DFT results

LiGe (No. 141), structure optimized with r2SCAN | PBEsol | resistivity–mean free path product for transport along a, constant-λ approximation: 17.1 ×10⁻¹⁶ Ω m² | (ρ₀λ)_c, constant mean free path: 20.3 ×10⁻¹⁶ Ω m² | resistivity-mean free path product ρλ in the constant-λ approximation (from the orientationally averaged conductivity): 18.0 ×10⁻¹⁶ Ω m²
L21 Ni₂HfAl | HSE06 (remark: not checked against measurements; this method has a lower state, which isn't used) | ρ₀λ figure of merit in the constant-mean-free-path approximation: 10.0 ×10⁻¹⁶ Ω m²
NbRh₃ (No. 194) | TASK (remark: not checked against measurements) | resistivity–mean free path product for transport along a, constant-λ approximation: 9.52 ×10⁻¹⁶ Ω m² | (ρ₀λ)_c, constant mean free path: 7.93 ×10⁻¹⁶ Ω m² | orientation-averaged ρ₀λ figure of merit in the constant-mean-free-path approximation: 8.92 ×10⁻¹⁶ Ω m²
Y₃ReB₇ (No. 63), structure optimized with r2SCAN, axes chosen so that b > c > a | PBEsol | resistivity–mean free path product for transport along a, constant-λ approximation: 27.9 ×10⁻¹⁶ Ω m² | b-axis ρ₀λ figure of merit in the constant-mean-free-path approximation: 45.2 ×10⁻¹⁶ Ω m² | (ρ₀λ)_c, constant mean free path: 41.8 ×10⁻¹⁶ Ω m² | resistivity-mean free path product ρλ in the constant-λ approximation (from the orientationally averaged conductivity): 36.6 ×10⁻¹⁶ Ω m²
Ta₂Se₃ (No. 11), r2SCAN-optimized geometry with lattice parameters b < a < c | r2SCAN + SOC | resistivity-mean free path product ρλ in the constant-λ approximation (from the orientationally averaged conductivity): 47.2 ×10⁻¹⁶ Ω m²
YAu₂ (No. 139) | r2SCAN + SOC (remark: not checked against measurements) | resistivity–mean free path product for transport along a, constant-λ approximation: 17.2 ×10⁻¹⁶ Ω m² | (ρ₀λ)_c, constant mean free path: 14.6 ×10⁻¹⁶ Ω m² | orientation-averaged ρ₀λ figure of merit in the constant-mean-free-path approximation: 16.2 ×10⁻¹⁶ Ω m²
Hf₂PdSb₃ (No. 115), structure optimized with r2SCAN | PBEsol | resistivity–mean free path product for transport along a, constant-λ approximation: 14.9 ×10⁻¹⁶ Ω m² | (ρ₀λ)_c, constant mean free path: 48.4 ×10⁻¹⁶ Ω m² | resistivity-mean free path product ρλ in the constant-λ approximation (from the orientationally averaged conductivity): 19.4 ×10⁻¹⁶ Ω m²
π-Mg₃FeAl₉Si₅, structure optimized with r2SCAN | r²SCAN | resistivity–mean free path product for transport along a, constant-λ approximation: 29.7 ×10⁻¹⁶ Ω m² | (ρ₀λ)_c, constant mean free path: 30.1 ×10⁻¹⁶ Ω m² | resistivity-mean free path product ρλ in the constant-λ approximation (from the orientationally averaged conductivity): 29.9 ×10⁻¹⁶ Ω m²
LaIr₃ (No. 166), structure optimized with r2SCAN | PBEsol | resistivity–mean free path product for transport along a, constant-λ approximation: 16.3 ×10⁻¹⁶ Ω m² | (ρ₀λ)_c, constant mean free path: 16.4 ×10⁻¹⁶ Ω m² | resistivity-mean free path product ρλ in the constant-λ approximation (from the orientationally averaged conductivity): 16.4 ×10⁻¹⁶ Ω m²
Li₂AuIn (No. 216), structure optimized with r2SCAN | r²SCAN | ρ₀λ figure of merit in the constant-mean-free-path approximation: 9.84 ×10⁻¹⁶ Ω m²
LaNiIn₄ (No. 63), structure optimized with r2SCAN, axes chosen so that b > c > a | HSE06 | resistivity–mean free path product for transport along a, constant-λ approximation: 15.7 ×10⁻¹⁶ Ω m² | b-axis ρ₀λ figure of merit in the constant-mean-free-path approximation: 30.4 ×10⁻¹⁶ Ω m² | (ρ₀λ)_c, constant mean free path: 18.7 ×10⁻¹⁶ Ω m² | resistivity-mean free path product ρλ in the constant-λ approximation (from the orientationally averaged conductivity): 20.0 ×10⁻¹⁶ Ω m²
LaPt₅ (No. 191), structure optimized with r2SCAN | r²SCAN | resistivity–mean free path product for transport along a, constant-λ approximation: 14.6 ×10⁻¹⁶ Ω m² | (ρ₀λ)_c, constant mean free path: 7.07 ×10⁻¹⁶ Ω m² | resistivity-mean free path product ρλ in the constant-λ approximation (from the orientationally averaged conductivity): 10.8 ×10⁻¹⁶ Ω m²
LaCuAl₃ (No. 107), structure optimized with r2SCAN | r2SCAN + SOC | resistivity–mean free path product for transport along a, constant-λ approximation: 18.8 ×10⁻¹⁶ Ω m² | (ρ₀λ)_c, constant mean free path: 23.5 ×10⁻¹⁶ Ω m² | resistivity-mean free path product ρλ in the constant-λ approximation (from the orientationally averaged conductivity): 20.2 ×10⁻¹⁶ Ω m²
hafnium tin carbide MAX phase, structure optimized with r2SCAN | r2SCAN + SOC | resistivity–mean free path product for transport along a, constant-λ approximation: 11.9 ×10⁻¹⁶ Ω m² | (ρ₀λ)_c, constant mean free path: 24.2 ×10⁻¹⁶ Ω m² | resistivity-mean free path product ρλ in the constant-λ approximation (from the orientationally averaged conductivity): 14.3 ×10⁻¹⁶ Ω m²
W₃CoB₃ (No. 63), r²SCAN geometry, a < b < c setting | r²SCAN | resistivity–mean free path product for transport along a, constant-λ approximation: 17.1 ×10⁻¹⁶ Ω m² | b-axis ρ₀λ figure of merit in the constant-mean-free-path approximation: 25.1 ×10⁻¹⁶ Ω m² | (ρ₀λ)_c, constant mean free path: 13.2 ×10⁻¹⁶ Ω m² | resistivity-mean free path product ρλ in the constant-λ approximation (from the orientationally averaged conductivity): 17.2 ×10⁻¹⁶ Ω m²
Ir₅Sn₇ (No. 107), structure optimized with r2SCAN | r2SCAN + SOC | resistivity–mean free path product for transport along a, constant-λ approximation: 26.0 ×10⁻¹⁶ Ω m² | (ρ₀λ)_c, constant mean free path: 38.1 ×10⁻¹⁶ Ω m² | resistivity-mean free path product ρλ in the constant-λ approximation (from the orientationally averaged conductivity): 29.0 ×10⁻¹⁶ Ω m²
vulcanite copper(II) telluride (No. 59), r²SCAN geometry, a < b < c setting | LAK (remark: without dispersion, so weakly bound layers or chains may lie too far apart; the lattice has imaginary phonons at 295 K in one or more functionals) | resistivity–mean free path product for transport along a, constant-λ approximation: 9.29 ×10⁻¹⁶ Ω m² | b-axis ρ₀λ figure of merit in the constant-mean-free-path approximation: 13.5 ×10⁻¹⁶ Ω m² | (ρ₀λ)_c, constant mean free path: 727 ×10⁻¹⁶ Ω m² | resistivity-mean free path product ρλ in the constant-λ approximation (from the orientationally averaged conductivity): 16.4 ×10⁻¹⁶ Ω m²
monoclinic LaPt₂Ge₂ (No. 14), relaxed using the r2SCAN functional, b the shortest axis and a the longest | r²SCAN | resistivity-mean free path product ρλ in the constant-λ approximation (from the orientationally averaged conductivity): 20.9 ×10⁻¹⁶ Ω m²
Cu3Au-type Pt₃Sn, structure optimized with r2SCAN | LAK (remark: the lattice has imaginary phonons at 295 K in one or more functionals) | ρ₀λ figure of merit in the constant-mean-free-path approximation: 32.2 ×10⁻¹⁶ Ω m²
LuCd₂ (No. 191) | TASK (remark: not checked against measurements; the lattice has imaginary phonons at 295 K in one or more functionals) | resistivity–mean free path product for transport along a, constant-λ approximation: 13.1 ×10⁻¹⁶ Ω m² | (ρ₀λ)_c, constant mean free path: 7.88 ×10⁻¹⁶ Ω m² | orientation-averaged ρ₀λ figure of merit in the constant-mean-free-path approximation: 10.7 ×10⁻¹⁶ Ω m²
famatinite-type Cu₃SbSe₄, structure optimized with r2SCAN | r²SCAN | resistivity–mean free path product for transport along a, constant-λ approximation: 46.6 ×10⁻¹⁶ Ω m² | (ρ₀λ)_c, constant mean free path: 70.5 ×10⁻¹⁶ Ω m² | resistivity-mean free path product ρλ in the constant-λ approximation (from the orientationally averaged conductivity): 52.5 ×10⁻¹⁶ Ω m²
Ru4Al3B2 (P4/mmm), r2SCAN structure | LAK | resistivity–mean free path product for transport along a, constant-λ approximation: 30.0 ×10⁻¹⁶ Ω m² | (ρ₀λ)_c, constant mean free path: 14.2 ×10⁻¹⁶ Ω m² | resistivity-mean free path product ρλ in the constant-λ approximation (from the orientationally averaged conductivity): 21.9 ×10⁻¹⁶ Ω m²
LaPtSi₂ (No. 63), crystal structure from r2SCAN, cell edges c, a, b in order of increasing length | HSE06 | resistivity–mean free path product for transport along a, constant-λ approximation: 14.8 ×10⁻¹⁶ Ω m² | b-axis ρ₀λ figure of merit in the constant-mean-free-path approximation: 29.5 ×10⁻¹⁶ Ω m² | (ρ₀λ)_c, constant mean free path: 14.0 ×10⁻¹⁶ Ω m² | resistivity-mean free path product ρλ in the constant-λ approximation (from the orientationally averaged conductivity): 17.3 ×10⁻¹⁶ Ω m²
CaCuIn₂ (No. 63), structure optimized with r2SCAN, axes chosen so that b > c > a | PBEsol | resistivity–mean free path product for transport along a, constant-λ approximation: 16.4 ×10⁻¹⁶ Ω m² | b-axis ρ₀λ figure of merit in the constant-mean-free-path approximation: 21.2 ×10⁻¹⁶ Ω m² | (ρ₀λ)_c, constant mean free path: 19.8 ×10⁻¹⁶ Ω m² | resistivity-mean free path product ρλ in the constant-λ approximation (from the orientationally averaged conductivity): 18.9 ×10⁻¹⁶ Ω m²